Simulation summary

transition-state theory on r2SCAN+rVV10 (no better than guessing on published processes) predicts that the initial uptake of MoOCl4 after the inhibitor butanethiol (100 Pa; a full layer wherever it stays) on bare TiN(100) versus amorphous SiO2 with 4.1 OH per nm² (precursor at 10 Pa) (remark: this method missed its lab check on sticking probabilities; first steps on ideal surfaces, not a film's selectivity; one patch of a glass that a learned potential made; the limits are for a further step that takes 1 s or no time; the slab has a lower form; this approach missed its lab check on selectivity; uptake on TiN(100) is rough) has a lower bound on log₁₀(r_TiN(100)/r_SiO2) at 250 °C of -17.3, a lower bound on log₁₀(r_TiN(100)/r_SiO2) at 400 °C of -16.4, a lower bound on log₁₀(r_TiN(100)/r_SiO2) at 550 °C of -15.9, an upper end of the estimated range of log10 of the TiN(100)-to-SiO2 uptake rate ratio at 250 °C of -11.8, an upper end of the estimated range of log10 of the TiN(100)-to-SiO2 uptake rate ratio at 400 °C of -9.6 and an upper end of the estimated range of log10 of the TiN(100)-to-SiO2 uptake rate ratio at 550 °C of -8.0.